Within r2SCAN+rVV10 with HSE06 band edges, the point defect V_Zn in leiteite (ZnAs2O4) (in the growth that favours it most) is found to have a formation energy (charge +2, Fermi level at VBM) of 3.17 eV, a formation energy (charge -1, Fermi level at VBM) of 4.88 eV and a formation energy (charge -2, Fermi level at VBM) of 7.00 eV.